Calculated properties

4H-SiC, (F_i + Mg_Si) complex, on the hexagonal site of Si, net spin 1 μB at charge -2 and 0 μB at charge -3 | HSE06 (remark: one charge is never the lowest (negative U); the pair isn't bound at some charges) | (2−/3−) triple acceptor level above the valence band: 2.11 eV | (2−/3−) triple acceptor level below the conduction band: 1.03 eV
C (space group Fd-3m), O on C's site next to Sn on C's site, in its lowest form at each charge | r²SCAN | (0/−) acceptor level above the valence band: 2.80 eV | linear pressure coefficient of ε(0/-1) − E_VBM: 9 meV/GPa | d[E_C − ε(0/-1)]/dP: -4 meV/GPa